Calculated properties

Task: estimate the r²SCAN-D4//ωB97X-D3(BJ) result for gaseous NMe2⁺ (triplet, cation of: dimethylaminyl radical) (remark: a ground state's spin is unsure; the ion is taken intact, though it has a lower isomer).
Answer: ΔE$_{elec}$(singlet − triplet) 0.29 eV

Q: What does PBE0-D3(BJ)//ωB97X-D3(BJ) give for the gas-phase ion-pair formation e⁻ + mmp → CH3OCH2C(O)CH3⁺ + CH3⁻ + e⁻ (parent molecule: 1-methoxy-2-methyl-2-propoxyl radical) (remark: not checked against measurements)?
A: The thermochemical threshold at 0 K is 9.15 eV.

Task: estimate the PBE0-D3(BJ)//ωB97X-D3(BJ) result for the gas-phase oxidative addition Ir(acac)(cod) + NH3 → IrH(acac)(NH2)(cod) (acac: acetylacetonate, cod: 1,5-cyclooctadiene) (remark: the same calculation in ωB97M-V missed its lab check on activation energies).
Answer: activation enthalpy at 298 K relative to the separated reactants on the singlet surface 132.4 kJ/mol

Task: estimate the r²SCAN+rVV10 result for oxygen-deficient ferroelectric o-phase HfO$_{2}$ (Pca2_1), uncompensated, O-site vacancy fraction 1.56% ((001) film under 0% biaxial epitaxial strain, Hf$_{32}$O$_{63}$ cell).
Answer: volume per cation 33.02 Å^3, mean polar displacement of the anions from their fluorite sites 0.294 Å and mean in-plane stress (tensile positive) 0.0 GPa

Q: What does r2SCAN give for hexagonal GaN (P63mc) in which S substitutes for 2.08% of the N (dopant concentration 9.2×10²⁰ cm⁻³) (periodically repeated neutral dopants, lattice constants fixed at the undoped r2SCAN values) (remark: not checked against measurements)?
A: The average linear lattice strain if the cell were allowed to relax is 0.537 %, the strain along the c axis if the cell were allowed to relax is 0.637 %, the eigenstrain perpendicular to the c axis is 0.487 %, the dopant-induced linear strain normalized to dopant density is 5.87 Å^3 and the calculated strain-only band gap change ΔE$_{g}$ on doping is -0.113 eV.

Task: estimate the rev-vdW-DF2 result for the step from cyclo[C(CHCH)CCHCHCH]* and O* (initial state) to cyclo[C(CHC)CCHCHCH]* and OH* (final state) on the Rh(211) facet (remark: not checked against measurements).
Answer: reaction energy with each species adsorbed separately -0.19 eV

Task: estimate the PBEsol result for randomly placed B atoms on Si sites in CoSi$_{2}$ [Fm$\bar{3}$m] (4% of Si sites, equivalent to 2.9 per 100 total lattice sites).
Answer: typical B–B nearest-neighbor distance 4.16 Å, typical nearest-neighbor distance from B to Co 2.00 Å, typical nearest-neighbor distance from B to Si 2.28 Å, typical Co–Co nearest-neighbor distance 3.63 Å, typical nearest-neighbor distance from Co to Si 2.27 Å and typical Si–Si nearest-neighbor distance 2.57 Å

Task: estimate the LDA result for P42/nmc-phase Hf$_{0.5}$Zr$_{0.5}$O$_{2}$ whose cation sites are 3.12% Mg and whose O sites are 1.56% vacant, the vacancies compensating the dopant (+1% biaxial strain relative to the polar phase's (111) plane, lowest-energy orientation for this phase, one Zr$_{16}$Hf$_{15}$MgO$_{63}$ SQS cell) (remark: not checked against measurements; the tetragonal cell is distorted, and is tetragonal only on average).
Answer: mean high-frequency relative permittivity 5.28

Task: estimate the r²SCAN+rVV10//rev-vdW-DF2 result for CH$_{2}$OH* → CH$_{2}$* + OH* on Ru(0001) (remark: the same calculation in rev-vdW-DF2 missed its lab check).
Answer: barrier height from the adsorbed reactant to the transition state 0.59 eV

Q: What does r²SCAN+rVV10 give for tetragonal (P42/nmc) ZrO2 with Be on 3.12% of the cation sites and compensating vacancies on 1.56% of the O sites (clamped to the polar phase's (001) plane at +2% biaxial strain, in its own lowest orientation, one quasi-random Zr31BeO63 cell) (remark: not checked against measurements; the tetragonal cell is distorted, and is tetragonal only on average)?
A: The shortest pseudocubic lattice parameter is 5.055 Å, the intermediate pseudocubic lattice constant is 5.179 Å and the longest cell edge in the pseudocubic setting is 5.375 Å.

Task: estimate the ωB97X-D3(BJ) result for the reactant complex of the gas-phase ligand exchange ScBr3 + SiH2Cl2 → ScBr2Cl + SiH2BrCl (singlet).
Answer: Sc–Br distance (bond broken in the reaction) 2.44 Å, scandium-bromine bond order from Mayer analysis for the bond that the reaction breaks 0.99, Si–Cl distance (bond broken in the reaction) 2.12 Å, silicon-chlorine bond order from Mayer analysis for the bond that the reaction breaks 0.90, d(Sc–Cl) for the bond formed by the reaction 2.56 Å and Sc–Cl Mayer BO (bond made in the reaction) 0.42

Q: What does ωB97M-V//ωB97X-D3(BJ) give for the gas-phase dissociative electron attachment e⁻ + Rh(OMe) → Rh⁻ + OCH3 (remark: not checked against measurements; an atom's spin-orbit lowering may be too small)?
A: The thermochemical threshold at 0 K is 1.67 eV.